Simulation summary

* 4H-SiC (space group P6₃mc), S(C), polytype 4H, site C_h, q = +2, N_def = 1E20 cm^-3, carrier scattering excluded: r2SCAN + T-matrix and Boltzmann transport (remark: this method missed its lab check on dopants that give free carriers; the defect's scattering is probably a little low) mean phonon-defect scattering rate (2 THz) 0.068 ns⁻¹, mean phonon-defect scattering rate (3 THz) 0.38 ns⁻¹, mean phonon-defect scattering rate (4 THz) 1.4 ns⁻¹, mean phonon-defect scattering rate (6 THz) 19 ns⁻¹, mean phonon-defect scattering rate (8 THz) 140 ns⁻¹, mean phonon-defect scattering rate (12 THz) 62 ns⁻¹